[r2SCAN meta-GGA] V2N (P-31m), dissolved Li, rich limits set by the pure elements or spontaneous vacancies, ignoring other compounds (remark: this method missed its lab check; this route is in doubt): equilibrium activation energy of diffusion by V vacancies, from its most stable site (V-rich) = 5.21 eV, equilibrium activation energy of diffusion by V vacancies, from its most stable site (N-rich) = 3.57 eV